Pca2₁ Hf0.5Zr0.5O2 with 12.5% Ga on cation sites, compensated by vacancies on 3.12% of O sites, (001) growth plane, 0% biaxial strain, disorder represented by a single quasi-random Hf14Zr14Ga4O62 supercell by r²SCAN+rVV10 → mean bond length around Zr 2.129 Å